DFT results

FeCo10B3 in Fm-3m by DFT (r2SCAN) → formation energy -0.1 eV/atom
RbGe in P-43n, no. 218 by DFT (r2SCAN) → formation energy -0.3 eV/atom